Calculations on an O vacancy (charge 0; 5.7 Å into the amorphous ZrO2 from the interface; nearest its centre are Zr at 1.8 Å, Zr at 1.9 Å and Zr at 2.1 Å) in a stack of amorphous ZrO2/amorphous Al2O3 heterostructure with PBEsol on HSE06 geometries (remark: atoms' shifts narrowly missed their lab check; one small model of the interface; includes a wider rearrangement of the stack) yield a defect-induced initial-state ΔE_B(O 1s) for one atom at a distance of 2.9 Å from the defect center of 0.10 eV, a defect-induced initial-state ΔE_B(O 1s) for one atom at a distance of 3.0 Å from the defect center of 0.07 eV, a defect-induced initial-state ΔE_B(O 1s) for one atom at a distance of 3.1 Å from the defect center of 0.06 eV, a defect-induced initial-state ΔE_B(O 1s) for one atom at a distance of 3.2 Å from the defect center of 0.06 eV, a defect-induced initial-state ΔE_B(O 1s) for one atom at a distance of 3.3 Å from the defect center of 0.18 eV and a defect-induced initial-state ΔE_B(O 1s) for one atom at a distance of 3.4 Å from the defect center of 0.09 eV.
With PBEsol on HSE06 geometries, we obtain for an O vacancy (charge +2; 3.5 Å into the monoclinic HfO2 from the interface; nearest its centre are O at 0.4 Å, Hf at 2.0 Å and Hf at 2.1 Å) in a stack of interface model of monoclinic HfO2(001) on a-SiO2 (remark: atoms' shifts narrowly missed their lab check; one small model of the interface; atoms move off their sites; the defect has rebonded away from its first site) a defect-induced initial-state ΔE_B(O 1s) for one atom at a distance of 0.4 Å from the defect center of 1.19 eV, a defect-induced initial-state ΔE_B(Hf 4f) for one atom at a distance of 2.0 Å from the defect center of 0.62 eV, an initial-state Hf 4f core-electron binding energy shift (ΔCEBE) induced by the defect on one atom lying 2.1 Å from its centre, the lower in value of 2 classes at that radius of 0.52 eV, a defect-induced Hf 4f core-level binding energy shift (initial-state approximation, single atom at 2.1 Å from the defect centre, higher-valued of 2 groups there) of 1.41 eV, an initial-state O 1s BE shift due to the defect for the atom with the 3rd highest of 3 distinct values 2.6 Å from its center of 0.45 eV and a defect-induced initial-state O 1s binding-energy shift for one atom 2.6 Å from the defect center (2nd highest value among 3 site types at that distance) of 0.54 eV.
Calculations on interstitial O (charge 0; 0.5 Å into the amorphous HfO2 from the interface; nearest its centre are O at 0.0 Å, O at 1.5 Å and Hf at 2.1 Å) in a stack of amorphous HfO2/amorphous InGaZnO4 heterostructure with PBEsol on HSE06 geometries (remark: atoms' shifts narrowly missed their lab check; one small model of the interface) yield an initial-state O 1s core-electron binding energy shift (ΔCEBE) induced by the defect on one atom lying 3.4 Å from its centre, the lower in value of 2 classes at that radius of -0.11 eV, a defect-induced O 1s core-level binding energy shift (initial-state approximation, single atom at 3.4 Å from the defect centre, higher-valued of 2 groups there) of 0.00 eV, a defect-induced initial-state ΔE_B(Ga 2p) for one atom at a distance of 3.5 Å from the defect center of -0.02 eV and a defect-induced initial-state ΔE_B(O 1s) for one atom at a distance of 3.7 Å from the defect center of 0.01 eV.
With PBEsol on HSE06 geometries, we obtain for interstitial H (charge +1; 0.6 Å into the amorphous SiO2 from the interface; nearest its centre are H at 0.0 Å, O at 1.0 Å and O at 2.0 Å) in a stack of amorphous SiO2 on amorphous InGaZnO4 (remark: atoms' shifts narrowly missed their lab check; one small model of the interface) a defect-induced initial-state ΔE_B(O 1s) for one atom at a distance of 1.0 Å from the defect center of 2.75 eV, a defect-induced initial-state ΔE_B(O 1s) for one atom at a distance of 2.0 Å from the defect center of 0.89 eV, a defect-induced initial-state ΔE_B(Si 2p) for one atom at a distance of 2.3 Å from the defect center of 0.88 eV, a defect-induced initial-state ΔE_B(Zn 2p) for one atom at a distance of 2.5 Å from the defect center of 0.97 eV, a defect-induced initial-state ΔE_B(O 1s) for one atom at a distance of 2.7 Å from the defect center of 0.50 eV and a defect-induced initial-state ΔE_B(O 1s) for one atom at a distance of 2.8 Å from the defect center of 0.69 eV.
With PBEsol on HSE06 geometries, we obtain for an O vacancy (charge +2; 0.1 Å into the amorphous Al2O3 from the interface; nearest its centre are O at 1.9 Å, Al at 1.9 Å and O at 2.1 Å) in a stack of amorphous Al2O3 on bixbyite In2O3(001) (remark: atoms' shifts narrowly missed their lab check; one small model of the interface; includes a wider rearrangement of the stack) a defect-induced initial-state ΔE_B(O 1s) for one atom at a distance of 2.5 Å from the defect center of -0.79 eV, a defect-induced initial-state ΔE_B(Al 2p) for one atom at a distance of 2.7 Å from the defect center of 0.17 eV, a defect-induced initial-state ΔE_B(O 1s) for one atom at a distance of 2.9 Å from the defect center of 0.55 eV, an initial-state O 1s BE shift due to the defect for the atom with the 3rd highest of 3 distinct values 3.1 Å from its center of -0.02 eV, a defect-induced initial-state O 1s binding-energy shift for one atom 3.1 Å from the defect center (2nd highest value among 3 site types at that distance) of 0.10 eV and an initial-state O 1s BE shift due to the defect for the atom with the highest of 3 distinct values 3.1 Å from its center of 0.84 eV.
With PBEsol on HSE06 geometries, we obtain for interstitial H (charge -1; 1.0 Å into the amorphous SiO2 from the interface; nearest its centre are H at 0.0 Å, Si at 1.5 Å and O at 2.5 Å) in a stack of SiO2-capped Si0.5Ge0.5(001) pseudomorphically strained to silicon (remark: atoms' shifts narrowly missed their lab check; one small model of the interface; the alloy is an ordered stand-in; includes a wider rearrangement of the stack; atoms move off their sites) a defect-induced initial-state ΔE_B(O 1s) for one atom at a distance of 3.7 Å from the defect center of -0.26 eV, a defect-induced initial-state ΔE_B(Ge 2p) for one atom at a distance of 3.8 Å from the defect center of -0.28 eV and a defect-induced initial-state ΔE_B(Si 2p) for one atom at a distance of 3.8 Å from the defect center of 0.04 eV.
With PBEsol on HSE06 geometries, we obtain for a Si dangling bond (backed by two O and one Si) with As in place of the Si (charge 0; 1.5 Å into the amorphous SiO2 from the interface; nearest its centre are As at 0.0 Å, O at 1.8 Å and O at 1.8 Å) in a stack of SiO2 on Si(110) (remark: atoms' shifts narrowly missed their lab check; one small model of the interface) a defect-induced O 1s BE shift without final-state effects (mean of 2 atoms 1.8 Å from the defect center) of 0.03 eV, a defect-induced initial-state ΔE_B(Si 2p) for one atom at a distance of 2.4 Å from the defect center of 0.20 eV, a defect-induced initial-state ΔE_B(Si 2p) for one atom at a distance of 3.2 Å from the defect center of -0.08 eV, a defect-induced initial-state ΔE_B(Si 2p) for one atom at a distance of 3.3 Å from the defect center of -0.07 eV, a defect-induced O 1s BE shift without final-state effects (mean of 2 atoms 3.4 Å from the defect center) of 0.06 eV and a defect-induced initial-state ΔE_B(Si 2p) for one atom at a distance of 3.5 Å from the defect center of 0.02 eV.
Calculations on an O vacancy with added N (charge +4; spin moment 1 μB; 1.7 Å into the amorphous InGaZn4O7 from the interface; nearest its centre are N at 0.0 Å, O at 1.3 Å and O at 1.3 Å) in a stack of amorphous Al2O3 on amorphous InGaZn4O7 with PBEsol on HSE06 geometries (remark: atoms' shifts narrowly missed their lab check; one small model of the interface; includes a wider rearrangement of the stack; atoms move off their sites) yield an initial-state O 1s core-electron binding energy shift (ΔCEBE) induced by the defect on one atom lying 1.3 Å from its centre, the lower in value of 2 classes at that radius of 2.57 eV, a defect-induced O 1s core-level binding energy shift (initial-state approximation, single atom at 1.3 Å from the defect centre, higher-valued of 2 groups there) of 2.90 eV, a defect-induced initial-state ΔE_B(Zn 2p) for one atom at a distance of 2.0 Å from the defect center of 0.94 eV, a defect-induced initial-state ΔE_B(O 1s) for one atom at a distance of 2.6 Å from the defect center of 0.38 eV, a defect-induced initial-state ΔE_B(Zn 2p) for one atom at a distance of 2.8 Å from the defect center of 0.85 eV and a defect-induced initial-state ΔE_B(Al 2p) for one atom at a distance of 2.8 Å from the defect center of 0.81 eV.